Computed values

We ran HSE06 on Mo₂HfN₂ (Immm) (in the HfTi₂N₂ lattice) and found that its density of states within about 0.2 eV of the Fermi level is 0.302 states/eV per atom.
When Sc₂Si₃ (Fdd2) is calculated with vdW-DF-cx, the density of states within about 0.2 eV of the Fermi level is 0.379 states/eV per atom.
When AlGaNAs (R3m) (under +1.2% shear between [0001] and [112̄0]) is calculated with AM05, the density of states within about 0.2 eV of the Fermi level is 0.159 states/eV per atom and the mean Fermi velocity is 5.162 10⁵ m/s.
We ran HSE06 on NaO3 (P21) (at 5 GPa) (remark: doubtful: the cell's symmetry or starting geometry may have kept it from a lower structure) and found that its density of states within about 0.2 eV of the Fermi level is 0.499 states/eV per atom.
When L21 GaMnCo₂ (+2% (111) biaxial strain, out-of-plane dimension fixed) is calculated with HSE06, the density of states within about 0.2 eV of the Fermi level is 0.244 states/eV per atom, the spin polarisation near the Fermi level is 2.21 % and the largest spin moment on one atom is 4.055 μB. Experiment gives unstrained GaMnCo2 (L21, Fm-3m) an ordered moment of 3 μB (for Mn).
When PtFeF₆ (R3̄) (in the CuPtF₆ lattice) is calculated with r²SCAN, the density of states within about 0.2 eV of the Fermi level is 0.298 states/eV per atom, the spin polarisation near the Fermi level is -100 % and the largest spin moment on one atom is 3.929 μB.
When NiPtB₂ (Pmn2₁) is calculated with r2SCAN+rVV10, the density of states within about 0.2 eV of the Fermi level is 0.344 states/eV per atom.
When GaNb₂P (R3̄m) (in the Zr₂GaP lattice) is calculated with HSE06, the density of states within about 0.2 eV of the Fermi level is 0.561 states/eV per atom and the mean Fermi velocity is 4.392 10⁵ m/s.
When PdBa₂ (I4/mmm) (in the Sr₂Pd lattice) is calculated with PBEsol, the density of states within about 0.2 eV of the Fermi level is 0.911 states/eV per atom and the mean Fermi velocity is 3.339 10⁵ m/s.
We ran LDA on Al₃CoTi₂ (R3̄m) (under 4 GPa) and found that its density of states within about 0.2 eV of the Fermi level is 1.039 states/eV per atom.
We ran MS0 on Pt3Au2 (P-3m1) and found that its density of states within about 0.2 eV of the Fermi level is 0.888 states/eV per atom.
We ran LDA on InPtZr (F4̄3m) and found that its density of states within about 0.2 eV of the Fermi level is 1.893 states/eV per atom and its mean Fermi velocity is 1.707 10⁵ m/s.
We ran PBEsol on zinc-blende NiN and found that its density of states within about 0.2 eV of the Fermi level is 0.883 states/eV per atom and its mean Fermi velocity is 4.940 10⁵ m/s.
When MoNb₂ (Cmcm) is calculated with HSE06, the density of states within about 0.2 eV of the Fermi level is 0.666 states/eV per atom.
When SrRhZn (Imma) is calculated with MS-B86bl, the density of states within about 0.2 eV of the Fermi level is 0.466 states/eV per atom.
When MoVTi₂Si₄ (Pmm2) is calculated with HSE06, the density of states within about 0.2 eV of the Fermi level is 0.413 states/eV per atom.
We ran HSEsol on VTi₂Ge₂Si₄ (C222) and found that its density of states within about 0.2 eV of the Fermi level is 0.257 states/eV per atom.
When GaZnCoPt (F4̄3m) is calculated with r²SCAN (remark: not the ground state), the density of states within about 0.2 eV of the Fermi level is 0.402 states/eV per atom, the mean Fermi velocity is 7.134 10⁵ m/s, the spin polarisation near the Fermi level is -22.71 % and the largest spin moment on one atom is 1.503 μB.
When GaTiSi (Cmcm) is calculated with HSE06, the density of states within about 0.2 eV of the Fermi level is 0.341 states/eV per atom.
We ran r2SCAN+rVV10 on ZnVSc₂ (P4/mmm) (remark: not the ground state; doubtful) and found that its density of states within about 0.2 eV of the Fermi level is 1.025 states/eV per atom and its mean Fermi velocity is 2.620 10⁵ m/s.
When SnTiScN (P3̄m1) is calculated with r²SCAN, the density of states within about 0.2 eV of the Fermi level is 0.470 states/eV per atom.
When W4Ru3 (R3m) is calculated with HSE06, the density of states within about 0.2 eV of the Fermi level is 0.527 states/eV per atom.
We ran HSE06 on NiAg₂Si (P6₃/mmc) and found that its density of states within about 0.2 eV of the Fermi level is 0.301 states/eV per atom.
When SnAuAs (P3m1) is calculated with HSE06, the density of states within about 0.2 eV of the Fermi level is 0.418 states/eV per atom and the mean Fermi velocity is 10.15 10⁵ m/s.
We ran r²SCAN on Al₂MoTi₂ (C2/m) and found that its density of states within about 0.2 eV of the Fermi level is 0.655 states/eV per atom, its Drude plasma energy (mean over directions) is 3.268 eV and its resistivity times mean free path, ρλ (mean over directions) is 15.73 10⁻¹⁶ Ω m².
We ran optB86b-vdW on Zr4SnC2Se (P-6m2) and found that its density of states within about 0.2 eV of the Fermi level is 0.369 states/eV per atom.
When Ti2MoGa (P4/mmm) is calculated with r2SCAN+SOC, the density of states within about 0.2 eV of the Fermi level is 0.614 states/eV per atom and the mean Fermi velocity is 3.824 10⁵ m/s.
When SnAuMg (F4̄3m) (in the MgCuSn lattice) is calculated with r²SCAN, the density of states within about 0.2 eV of the Fermi level is 0.305 states/eV per atom, the mean Fermi velocity is 11.07 10⁵ m/s, the Drude plasma energy (mean over directions) is 7.421 eV and the resistivity times mean free path, ρλ (mean over directions) is 10.82 10⁻¹⁶ Ω m².
We ran r2SCAN+rVV10 on Cr₂SrC₂ (I4/mmm) ((001) biaxial strain, ε = +0.5%) and found that its density of states within about 0.2 eV of the Fermi level is 0.467 states/eV per atom, its spin polarisation near the Fermi level is 24.42 % and its largest spin moment on one atom is 1.819 μB.
When VTi₂Si₃ (Amm2) is calculated with LDA, the density of states within about 0.2 eV of the Fermi level is 0.664 states/eV per atom.
When CaGe (Cmcm) (+3% (001) biaxial strain, out-of-plane dimension fixed) is calculated with PBEsol, the density of states within about 0.2 eV of the Fermi level is 0.467 states/eV per atom, the energy relative to the unstrained cell is 15.15 meV/atom and the mean in-plane stress, positive in tension is 3.126 GPa.
We ran PBEsol on CrMnB₂ (Amm2) and found that its density of states within about 0.2 eV of the Fermi level is 0.686 states/eV per atom, its mean Fermi velocity is 2.796 10⁵ m/s, its spin polarisation near the Fermi level is 16.28 % and its largest spin moment on one atom is 1.499 μB.